| Crystal | System | Method | Remark | Bond length O-Mo [Å] | Bond length O-Hf (to the surface) [Å] | Height above the adsorbate-free surface's top heavy atom [Å] |
|---|---|---|---|---|---|---|
| hydroxylated monoclinic HfO2 (-111) facet with 2.3 terminal OH and 2.3 μ-OH groups per nm² | O atom (in ClMoO2; bonded to Mo, and to Hf of the surface; one of 2 alike) of the adsorbed product of the step O-H* + MoO2Cl2 → O-MoO2Cl* + HCl, surface concentration Γ = 0.76 nm⁻² | r2SCAN+rVV10 | the product may have lower forms | 1.77 | 2.17 | 0.5 |